First-principles data

r2SCAN meta-GGA predicts that Zn dopant at the fcc-Cu Σ27[11̄0](115) STGB (substituting for Cu 2.0 Å from the boundary plane, one solute atom per 1.00 nm²) (remark: this method missed its lab check) has a segregation energy ΔE_seg from a bulk Cu substitutional site (negative if bound) of -0.03 eV.

r2SCAN meta-GGA predicts that interfacial Fe in the Cu(111)/Ti-TiN(111) coincidence interface (Ti-terminated TiN) (most stable interstitial site that displaces no host atom, one solute atom per 0.66 nm², matched at 4:3 surface cells, rotated by 30°, TiN strained by -2.4% and -2.4%) (remark: not checked against measurements; an idealized interface, with no sites tried inside the TiN) has a segregation energy ΔE_seg from a bulk Cu substitutional site (negative if bound) of 0.91 eV.